DFT results

Compound & Space group & Case & Functional & r2SCAN+U band gap (own U, no V) [eV] \\
\hline
MgCr2Se4 & Fd-3m & element: Cr & r2SCAN+U (U by linear response) & 0.66 \\